Simulation summary

C$_{5}$H$_{10}$Br$_{2}$O$_{2}$ (P2$_{1}$/c) by r2SCAN+rVV10 shifted to the HSE06 gap => static refractive index n(0) 1.67, optical dielectric constant 2.79, refractive index n (λ = 589 nm) 1.69, long-wavelength Δn 0.100, optical anisotropy Δn (589 nm) 0.108, V$_{d}$ 50